{"compound": "tetrataenite (FeNi)", "system": "-1% (001) biaxial strain", "method": "DFT (PBEsol)", "a-axis lattice constant [angstrom]": 2.442, "c lattice constant [angstrom]": 3.568, "density [g/cm³]": 8.937, "mean nearest-neighbour distance [angstrom]": 2.442, "minimum first-shell distance around Fe [angstrom]": 2.442, "d_max from Fe to its first coordination shell [angstrom]": 2.483, "lab value": "unstrained FeNi (tetrataenite, P4/mmm): density 8.275 g/cm³ (calculated from cell); unstrained FeNi (tetrataenite, tetraauricupride type, P4/mmm): a = 2.533, c = 3.582 Å (primitive tetragonal cell, Z=1)"}